Computed values

harmonic transition-state theory on optB88-vdW//rev-vdW-DF2 predicts that the reaction Ti(CH3)2Cp2* → Ti(CH2)(CH3)Cp2* + H* on Si-terminated C54-TiSi2(111) precovered with 17.6 Ti per nm² (1.82 nm² cell) (remark: the same calculation in rev-vdW-DF2 missed its lab check on clean surfaces' barriers; the program warned about an electronic state; may be too fast, as any rise to the separated fragments isn't counted) has a base-10 logarithm of the reactive sticking coefficient at 300 °C of 0.0.

r²SCAN predicts that a free-standing 1.17 nm thick (110) film of Nb (space group Im-3m) (5 atomic layers, with 6.4 H atoms/nm² adsorbed in an ordered layer on the top face) has a separation of atomic planes 1 and 2 from the top after relaxation of 2.299 Å, a separation of atomic planes 2 and 3 from the top after relaxation of 2.328 Å and a separation of atomic planes 3 and 4 from the top after relaxation of 2.346 Å.

HSE06 on r2SCAN geometries predicts that a Ga atom (with a share of the trapped electrons; neighbours O at 1.85, 1.90 and 1.93 Å; nearest metal Ga at 2.44 Å; 1.69 Å from the defect) at an O vacancy (charge 0; the missing O was bonded to 1 In and 2 Ga; nearest metals Ga at 1.7 Å, Ga at 1.8 Å, In at 2.6 Å, In at 3.2 Å and Zn at 3.5 Å) in amorphous 2:3:1 indium-gallium-zinc oxide (remark: such values missed their lab check; a learned potential made the glass) has a ⁷¹Ga quadrupole coupling constant (C_Q) of -14.1 MHz and an EFG asymmetry parameter η of 0.81.

rev-vdW-DF2 gives an ordered monolayer of the phosphonic acid C6H7O3P (R-PO(OH)2 → RPO3* + H2, R = phenyl) on uncoated RuAl(110) substrate (coverage 3.99 molecules nm⁻², 2 per surface cell) (remark: this kind of calculation missed its lab check; r2SCAN+rVV10's magnetism here may be an artefact) a monolayer thickness (top atom of the uncoated surface to top atom of the molecules, excluding H) of 6.9 Å.

HSE06 gives a Sc-for-Hf substitution complexed with a Cu interstitial defect in monoclinic hafnium dioxide (space group P21/c, monoclinic) (charge +1, spin 1/2, about C1 symmetry, nucleus: O with 1 Cu at 1.91 Å and 3 Hf at 2.13 to 2.20 Å, 1.91 Å from the atom with the most spin) a ¹⁷O A-tensor eigenvalue of smallest magnitude of -15.8 MHz, an intermediate-magnitude principal value of the ¹⁷O hyperfine tensor of -16.0 MHz, a largest-magnitude principal value of the ¹⁷O hyperfine tensor of -63.2 MHz and a core-polarization contribution to the ¹⁷O isotropic hyperfine coupling constant of 12.5 MHz.

r²SCAN gives an excess oxygen atom in a-Zr41Si11N48 (single cell, lowest-energy site, Zr neighbors at 2.13, 2.16, 2.18 and 2.24 Å, no ZPE) (remark: not checked against measurements; a most stable site has a host atom moved to another place, and a lower one may have been missed; a learned potential made the glass) an E_sol (most stable site, per atom, vs. triplet O2 gas) of -4.93 eV.

harmonic transition-state theory on RPBE//rev-vdW-DF2 gives the reaction HCOOH* → HCOO* + H* on Mo(110) precovered with 10.7 CO per nm² (1.12 nm² cell) (remark: the reactant is unbound in this method, so this means little) a decadic logarithm of the forward rate coefficient in s⁻¹ at 200 °C of 4.7, a decadic logarithm of the forward rate coefficient in s⁻¹ at 300 °C of 6.2 and a decadic logarithm of the forward rate coefficient in s⁻¹ at 400 °C of 7.3.

rev-vdW-DF2 gives the band of the antisymmetric Mg-F stretch of F bonded to three Mg (mixed with the Mg-F stretch of F bonded to three Mg; motion of the slab's own bonds; 15 modes per cell) on fluorinated MgO(111), with 13.1 bridging F per nm² (lateral cell size 0.9 nm²) an average interatomic distance in the bonds that stretch of 1.972 Å.

ωB97M-V/SMD//B3LYP-D4 predicts that the aqueous oxidation of the Ge-Ge bond of GeH2(GeH3)-GeH3 (a cluster model of germanium) by H2O2 (1 further explicit water, etchant at 1 mol/L, one-step oxidation) (remark: this method missed its lab check; ωB97M-V's barriers for Ge and SiGe are far above those from measured etch rates) has an electronic part (gas phase) of the Gibbs activation barrier at 25 °C of 141.2 kJ/mol, a continuum solvation contribution to the Gibbs energy of activation at 25 °C of -8.5 kJ/mol, a ZPE contribution to ΔG‡ at 25 °C of 1.1 kJ/mol, a thermal enthalpy term in the activation free energy at 25 °C of 0.1 kJ/mol and a -TΔS term in the Gibbs free energy barrier at 25 °C of 47.6 kJ/mol.

r2SCAN-D4/SMD//B3LYP-D4 with 12 explicit outer waters predicts that the aqueous equilibrium [Ir(H2O)6]³⁺ + C5H7O2⁻ ⇌ [Ir(C5H7O2)(H2O)4]²⁺ + 2 H2O (ligand, in any protonation state: acetylacetonate) (remark: the same calculation in ωB97M-V/SMD missed its lab check; the method's mean absolute error on like measurements is 2.9 log units) has a log10 of the complex formation constant at 25 °C of 16.8.

PBE0-D3(BJ)//ωB97X-D3(BJ) gives the gas-phase reaction Hf(CH3O)(OH)3 + H2O → Hf(OH)4 + CH3OH (remark: the same calculation in ωB97M-V missed its lab check on activation energies; the saddle lies below the separated products) a ΔH‡(298 K) relative to separated reactants on the singlet surface of -16.4 kJ/mol.

binary-encounter-Bethe (BEB) theory on G0W0 levels//ωB97X-D3(BJ) predicts that gaseous SiMe(NMe2)3 (name: tris(dimethylamino)(methyl)silane) (remark: not checked against measurements) has a σ_ion (total, electron impact, 10 eV) of 0.824 Å², a σ_ion (total, electron impact, 12 eV) of 1.89 Å², a σ_ion (total, electron impact, 15 eV) of 4.83 Å², a σ_ion (total, electron impact, 20 eV) of 12.1 Å², a σ_ion (total, electron impact, 30 eV) of 22.6 Å² and a σ_ion (total, electron impact, 50 eV) of 31.0 Å².

BEEF-vdW on rev-vdW-DF2 geometries gives an ordered monolayer of the phosphonic acid C6H6F9O3P (R-PO(OH)2 → RPO3H* + H*, R = 1H,1H,2H,2H-perfluorohexyl, H* on a surface anion) on bare w-ZnO(10-10) (coverage 2.98 molecules nm⁻², 1 per surface cell) (remark: not checked against measurements) a monolayer formation energy per molecule from the uncoated substrate and the vapor (negative values favorable) of -3.51 eV.

rev-vdW-DF2 gives the COOH adsorbate on Rh(211) with an existing adlayer of 1.7 C5H4Me per nm² (simulation cell of 1.78 nm² in the surface plane) (remark: this method missed its lab check on clean surfaces; the layer has a lower arrangement that the search missed) a formation energy relative to H2O(g), CH4(g) and H2(g) of 0.82 eV.

PBEsol on r2SCAN geometries gives a Ni interstitial defect in AlTa2C (space group P63/mmc, hexagonal) (remark: not checked against measurements) an E_sol(Ni) vs. bulk Ni of -0.02 eV.

r2SCAN with a full core hole predicts that an O atom (neighbours Ga at 1.79 Å (which has 4 O), Zn at 2.01 Å (5 O), In at 2.06 Å (6 O)) in a-InGaZnO4 (cooling rate 270 K/ps) (no defects, quench #8, broadening = 1 eV, energy calibrated to expt. ZnO peak) (remark: such values missed their lab check; a learned potential made the glass) has an O K-edge onset energy (σ = 0.25 Mb) of 531.73 eV, a normalized first moment of the O K-edge XAS spectrum over 528–548 eV of 538.62 eV, an energy position of peak 1 of 3 in the O K-edge X-ray absorption near-edge structure of 534.2 eV, an energy of the 2nd of 3 maxima in the oxygen K-edge X-ray absorption spectrum of 539.6 eV and an E_peak (O K-edge absorption, peak 3 of 3) of 542.3 eV.

r2SCAN ΔSCF on r2SCAN+rVV10 geometries gives a Zn atom (in C2H5Zn; bonded to C, and to 3 Pd of the surface) of the adsorbed product of the step ZnEt2 → ZnEt* + Et* on bare Pd(111) slab (adsorbed at a surface density of 0.95 × 10¹⁴ per cm²) (remark: its lab check passed, but had no case like this; its calibration, in a metal, may not carry over; the product may have lower forms) a Zn 2p3/2 BE (vs. EF, one-point calibration to experiment) of 1020.72 eV.

r²SCAN gives amorphous Ti47N33O20 with one Ti atom replaced by Pd (averaged over sites) (remark: not checked against measurements; a learned potential made the glass; other atoms move most in some hops; sites were chosen for an easy hop of the host's atom) an Em into a neighbouring V_Ti of 0.37 eV.

r²SCAN gives polar orthorhombic (Pca21) HfO2 with Y on 12.5% of the cation sites and Mo on 6.25% of the cation sites (stress-free, one quasi-random Hf26Y4Mo2O64 cell, lowest unconstrained path found for polarization reversal in 32 formula units) (remark: not checked against measurements; the saddle is unconfirmed; its saddle is one of uniform reversal) a barrier height for polarization switching of 24.6 meV per formula unit.

HISS gives oxygen interstitial close to the amorphous Al2O3/amorphous In3GaZn2O8 interface (3.4 Å from interface 2 inside amorphous In3GaZn2O8, coordinated by 1 In + 1 O + 1 Zn in the 0 charge state and by 1 In + 2 Zn in the -2 state) (remark: one site in one model; the defect moves or rebonds away from this site; not converged with the cell's size; its depth differs with its charge; the same calculation in HSE06 missed its lab check) a Fermi level above the amorphous In3GaZn2O8 VBM at which charge states 0 and -2 have equal formation energy of 1.88 eV.

HSE06 gives Nb on a lattice site in germanium-I (most stable geometry for each charge state) a ΔE^f (q = 0, hydrostatic, ΔV/V0 = -1.5%) of 66 meV, a ΔE^f (q = 0, hydrostatic, ΔV/V0 = +1.5%) of -63 meV, a formation energy shift for q = 0 under -2% in-plane biaxial strain on (001), energetically preferred orientation of 24 meV, a ΔE_form (-1% strain, uniaxial stress ∥ [110], q = 0, most stable orientation) of 7 meV and a ΔE_form (+1% strain, uniaxial stress ∥ [110], q = 0, most stable orientation) of -38 meV.

B3LYP-D4/C-PCM predicts that the reaction in water in which HF, acting with H3PO4, cleaves the Si–N bond of a Si(CH3)3-NHSiH3 cluster used to model SiCN (3 additional explicit water molecules, 1 M preassociated etchant, direct pathway without adduct formation) (remark: this method missed its lab check; a lower path may exist; ωB97M-V's Si-N barriers are far below those from measured etch rates) has a free energy rise between the two structures that determine the ωB97M-V barrier (25 °C) of 38.5 kJ/mol.

ωB97M-V//ωB97X-D3(BJ) predicts that the formation of Al(C2H4)(C2H5)2 and OH from Al(C2H5)3 and a free O atom via gas-phase abstraction (remark: this method missed its lab check on activation energies; the saddle lies below the separated products) has an activation enthalpy at 298 K relative to the separated reactants on the triplet surface of -155.4 kJ/mol.

rev-vdW-DF2 gives Si2H6* on TaSi2(10-12) (Si-terminated) with 9.2 Cl per nm² pre-adsorbed (simulation cell of 1.53 nm² in the surface plane) (remark: the surface itself rearranges; the layer rearranges into a lower form than its reference; it may split as it lands; may include a further rebuilding of the surface; the layer is metastable) a net Bader charge of the adsorbate of 0.01 e, a work function change upon adsorption, ΔΦ of 0.05 eV and a highest adsorbate normal-mode frequency (harmonic approximation) of 2175 cm^-1.

r²SCAN gives an interface-adjacent O vacancy for o-HfO2(100) on a-SiO2 (3.0 Å into the orthorhombic HfO2 from interface 1, total charge 0, reaction: among the atoms of the O vacancy + H2, a step that breaks Hf-H and forms Hf-H and Hf-H) (remark: one path at one site in one model; a more direct path may be much lower; a doubtful saddle; no saddle lies above both ends; not checked against measurements) a reverse activation energy of 0.58 eV.

HSE06 gives a vacancy of In next to a vacancy of O in bixbyite In2O3 (space group Ia-3) (on the In site with 6 O neighbours at a mean 2.19 Å, net spin 2 μB at charge +3 and 1 μB at charge +2) (remark: the same atoms are lower as another defect; such barriers missed their lab check, and real ones can be far lower) an electron capture barrier from Marcus theory (initial charge state +3) of 0.42 eV.

ωB97M-V/C-PCM//B3LYP-D4 gives F⁻-induced W–O bond scission in the WO3 model cluster WO2(OH)-OWO2OH in water (pathway with the entering group first bound to the metal, at 1 M etchant with 4 more explicit waters) (remark: this method missed its lab check; the metal has fewer neighbors than in many solids, so may react far more easily than its film; the metal may hold too few waters; ωB97M-V's barriers on metals are below measured ones; forms with a further bridge, which can be much lower, were left out) a ΔG‡(25 °C, largest rise from reactants or any earlier minimum) of 56.8 kJ/mol and a log10(k_Eyring/s⁻¹) per bond at 25 °C with 1 mol/L etchant of 2.8.

rev-vdW-DF2 gives the band of the antisymmetric C-H stretch of CH3 bonded to Ga (4 modes per cell) at the reacting site after the step GaMe3 → GaMe2* + Me* on bare iridium (111) substrate (lateral cell size 1.0 nm²) (remark: the product may have lower forms) an average interatomic distance in the bonds that stretch of 1.101 Å.

HSE06 gives a Ru-for-Si substitution in 4H-carborundum (4H polytype, charge +1, spin 1/2, on the hexagonal site of Si, about C1 symmetry, nucleus: Ru with 4 C at 1.95 to 1.97 Å, part of the defect and with the most spin) (remark: not checked against measurements; sensitive to the k-mesh; rough, as it's sensitive to the k-mesh; the sign means little, as η is near 1) a CQ(¹⁰¹Ru) of -154 MHz and an EFG asymmetry parameter η of 0.91.

optB88-vdW on rev-vdW-DF2 geometries gives an ordered monolayer of the sulfonic acid C12H26O3S (R-SO3H → RSO3* + ½ H2, R = dodecyl) on adsorbate-free Au(111) surface (coverage 4.58 molecules nm⁻², 1 per surface cell) (remark: not checked against measurements; without the herringbone reconstruction) a monolayer formation energy per molecule from the uncoated substrate and the vapor (negative values favorable) of -1.60 eV.

r2SCAN+rVV10 gives Pca2₁ ZrO2 ((011) orientation, +2% biaxial strain, uniform P reversal, +P → tetragonal → -P) an average relative displacement of anions and cations on polarization reversal of 0.533 Å and an average effective charge carried by an anion during switching of -1.94 e.

HSE06 on r2SCAN geometries gives an O atom (bonded to 3 Ga; 2.62 Å from the defect) at an O vacancy holding one H (charge -1; as H on metal; the missing O was bonded to 3 Ga; nearest metals Ga at 1.8 Å, Ga at 1.8 Å, Ga at 2.0 Å, Ga at 3.3 Å and Ga at 3.6 Å) in amorphous In-Ga oxide (In:Ga = 1:5) (remark: such values missed their lab check; a learned potential made the glass; metals trap two of the electrons, and in HSE06 such forms are almost never as stable as charge +1) a nuclear quadrupole coupling constant C_Q of ¹⁷O of 5.41 MHz.